{"formula": "SnPbSr2O6", "sg": "C2/m, #12", "case": "+3% biaxial strain in the (001) plane", "xc": "PBE", "length of lattice vector a [Å]": 10.50, "cell parameter along the b axis [Å]": 6.070, "length of lattice vector c [Å]": 5.910, "density [g cm⁻³]": 6.568, "mean nearest-neighbour (NN) spacing [Å]": 2.201, "shortest Sn–X distance (X in the first shell) [Å]": 2.099}
{"formula": "ordered In1.5Al0.5O3", "sg": "R3, #146", "xc": "r2SCAN", "length of lattice vector a [Å]": 5.334, "length of lattice vector c [Å]": 14.08, "density [g cm⁻³]": 6.711, "mean nearest-neighbour (NN) spacing [Å]": 1.994, "shortest In–X distance (X in the first shell) [Å]": 2.108, "longest In–X distance (X = first-shell neighbor) [Å]": 2.277}
{"formula": "InAlNSb", "sg": "P3m1", "xc": "PBE", "length of lattice vector a [Å]": 3.940, "length of lattice vector c [Å]": 6.609, "density [g cm⁻³]": 5.188, "mean nearest-neighbour (NN) spacing [Å]": 2.175, "shortest N–X distance (X in the first shell) [Å]": 1.872, "longest N–X distance (X = first-shell neighbor) [Å]": 1.872}
{"formula": "Sc2Ga2Al3N7", "sg": "Cm", "case": "-3.6% biaxial strain in the (001) plane", "xc": "PBEsol", "length of lattice vector a [Å]": 9.045, "cell parameter along the b axis [Å]": 4.147, "length of lattice vector c [Å]": 6.868, "density [g cm⁻³]": 5.327, "mean nearest-neighbour (NN) spacing [Å]": 1.986, "shortest Sc–X distance (X in the first shell) [Å]": 2.074}
{"formula": "HgAuNi6", "sg": "P-6m2, #187", "case": "+0.75% biaxial strain in the (11-20) plane", "xc": "PBEsol", "length of lattice vector a [Å]": 5.219, "length of lattice vector c [Å]": 4.247, "density [g cm⁻³]": 12.52, "mean nearest-neighbour (NN) spacing [Å]": 2.493, "shortest Ni–X distance (X in the first shell) [Å]": 2.432, "longest Ni–X distance (X = first-shell neighbor) [Å]": 2.787}
{"formula": "FeNi3", "sg": "R-3m, #166", "xc": "PBE", "length of lattice vector a [Å]": 2.501, "length of lattice vector c [Å]": 24.59, "density [g cm⁻³]": 8.671, "mean nearest-neighbour (NN) spacing [Å]": 2.501}
{"formula": "TaNb3O8", "sg": "Pmmm", "case": "+0.5% biaxial strain in the (001) plane", "xc": "r2SCAN", "length of lattice vector a [Å]": 2.913, "cell parameter along the b axis [Å]": 7.016, "length of lattice vector c [Å]": 6.977, "density [g cm⁻³]": 6.845, "mean nearest-neighbour (NN) spacing [Å]": 2.015, "shortest Ta–X distance (X in the first shell) [Å]": 1.989}
{"formula": "Si5C7", "sg": "Amm2, #38", "case": "at 0.5 GPa", "xc": "r²SCAN+rVV10", "length of lattice vector a [Å]": 6.697, "cell parameter along the b axis [Å]": 2.847, "length of lattice vector c [Å]": 16.43, "density [g cm⁻³]": 2.380, "mean nearest-neighbour (NN) spacing [Å]": 1.605, "shortest C–X distance (X in the first shell) [Å]": 1.453}
{"formula": "Sn3Co2Fe", "sg": "Cmmm, #65", "case": "+0.5% uniaxial strain along [100]", "xc": "PBEsol", "length of lattice vector a [Å]": 5.279, "cell parameter along the b axis [Å]": 8.944, "length of lattice vector c [Å]": 4.231, "density [g cm⁻³]": 8.809, "mean nearest-neighbour (NN) spacing [Å]": 2.597, "shortest Fe–X distance (X in the first shell) [Å]": 2.596}
{"formula": "SnMgN2", "sg": "R3m, #160", "case": "+3% biaxial strain in the (11-20) plane", "xc": "PBEsol", "length of lattice vector a [Å]": 3.468, "length of lattice vector c [Å]": 17.32, "density [g cm⁻³]": 4.838, "mean nearest-neighbour (NN) spacing [Å]": 2.063, "shortest Mg–X distance (X in the first shell) [Å]": 2.082, "longest Mg–X distance (X = first-shell neighbor) [Å]": 2.224}
{"formula": "WTaSe3Te", "sg": "P3m1, #156", "xc": "rVV10", "length of lattice vector a [Å]": 3.486, "length of lattice vector c [Å]": 13.32, "density [g cm⁻³]": 8.641, "mean nearest-neighbour (NN) spacing [Å]": 2.639}
{"formula": "W2TaN3", "sg": "P-6m2, #187", "case": "+1% uniaxial strain along [0001]", "xc": "PBEsol", "length of lattice vector a [Å]": 2.870, "length of lattice vector c [Å]": 17.39, "density [g cm⁻³]": 15.82, "mean nearest-neighbour (NN) spacing [Å]": 2.188, "shortest N–X distance (X in the first shell) [Å]": 2.163, "longest N–X distance (X = first-shell neighbor) [Å]": 2.235}
{"formula": "Hf2LaNaO6", "sg": "Amm2, #38", "case": "at 2 GPa", "xc": "PBE", "length of lattice vector a [Å]": 8.250, "cell parameter along the b axis [Å]": 5.745, "length of lattice vector c [Å]": 5.799, "density [g cm⁻³]": 7.430, "mean nearest-neighbour (NN) spacing [Å]": 2.139, "shortest Na–X distance (X in the first shell) [Å]": 2.518}
{"formula": "ordered Cd0.5Hg0.5Te", "sg": "R3m, #160", "xc": "PBE", "length of lattice vector a [Å]": 4.698, "length of lattice vector c [Å]": 22.96, "density [g cm⁻³]": 6.450, "mean nearest-neighbour (NN) spacing [Å]": 2.872}
{"formula": "Hf2LaKO6", "sg": "Fm-3m, #225", "xc": "r2SCAN", "length of lattice vector a [Å]": 8.219, "density [g cm⁻³]": 7.549, "mean nearest-neighbour (NN) spacing [Å]": 2.225, "shortest O–X distance (X in the first shell) [Å]": 2.055, "longest O–X distance (X = first-shell neighbor) [Å]": 2.055}
{"formula": "MnN", "sg": "I-4m2, #119", "case": "+1.5% biaxial strain in the (001) plane", "xc": "PBE", "length of lattice vector a [Å]": 3.080, "length of lattice vector c [Å]": 4.237, "density [g cm⁻³]": 5.698, "mean nearest-neighbour (NN) spacing [Å]": 1.869, "shortest Mn–X distance (X in the first shell) [Å]": 1.869, "longest Mn–X distance (X = first-shell neighbor) [Å]": 1.869}